At the LDA level, a neutral P_{Al} center (next to 4 P) in In4Al3P4As3 (space group P1) (relative to the pure elements, supercell of 28 atoms) (remark: doubtful: it includes the strain energy of another functional's geometry) shows an E_form of 2.9 eV.
At the r2SCAN+rVV10 level, FePt2Ni (space group I-4m2) shows a computed bandgap energy of 0.0 eV.
At the vdW-DF3-opt1 level, the (110) facet of RuPt (space group P4/mmm) (film 7.6 angstroms in thickness) shows a work function Φ of 5.6 eV.
According to r2SCAN+D3(BJ)-ATM, a Sr_{Y} center in M'-type YTaO4 (site fraction 1/4) has an energy of substitution of 4.9 eV.
At the r2SCAN+D3(BJ) level, TaNb2MoS8 (space group P-6m2) shows an a of 3.291 Å and a c of 24.51 Å.
At the SevenNet-l3i5 (machine-learned potential) level, the (10-11) facet of Cr8Ru5 (space group R-3m) (film 11.8 angstroms in thickness) shows a surface energy per unit area of 2.2 J/m^2.
According to GGA-PBEsol, Sr2PdAg (space group P21/m) (remark: without LO-TO splitting) has a maximum zone-center phonon frequency (no LO-TO splitting) of 139 cm-1.
At the HSE level, Hg substituting for Zn in CdZnSeTe (space group Cc) (1 in 8) shows a computed maximum bandgap in the neighbourhood of the Fermi energy of 1.561 eV and a computed HOMO-LUMO energy gap ΔEHL of 1.561 eV.
At the r²SCAN level, the (11-20) surface of PdNiCuIn2 (space group P3m1) (4.3 Å film) (remark: doubtful) shows a near-Fermi-level density of states (DOS, window half-width ≈ 0.2 eV) of 0.616 states/eV per atom.
At the GGA-PBEsol level, Se substituting for P in Cu2PS4 (space group I-42m) (1 in 8) shows an energy of substitution of 2.3 eV.
At the GGA-PBEsol level, a (111)-oriented film of K2TcCl6 (thickness ≈ 11 Å, Rb substituted for the outermost K) shows a mean nearest-neighbor separation of 2.558 Å, an out-of-plane distance between the outermost atoms of 8.233 Å and a first-neighbor distance from a substitutional site to the film's host atoms of 3.348 Å.
At the r²SCAN level, MgZn2S3 (space group Imm2) shows a computed lowest direct band-gap energy E_dir of 3.112 eV.